bare ruthenium(10-10), reaction Ru(EtCp)2 → C14H17Ru* + H* (by C-H scission; Ru(EtCp)2 = bis(ethylcyclopentadienyl)ruthenium), 0.92 nm² supercell
functional: rev-vdW-DF2//r²SCAN+rVV10
remark: r2SCAN+rVV10 missed its lab check on barriers; crowded by its periodic images; its electronic state is in doubt; r2SCAN+rVV10's magnetism here may be an artefact
ETS − E(separated reactants): -3.28 eV